ZrTi3O8 in C222, +2.4% biaxial strain in the (100) plane, other dimensions held by PBEsol -> average electron effective mass 0.69 m_e
AlGaAg2O4 in C2/m, at the lattice parameters of Na2GaAlO4 by rSCAN (remark: doubtful) -> hole effective mass m_h* harmonically averaged over directions 0.985 m_e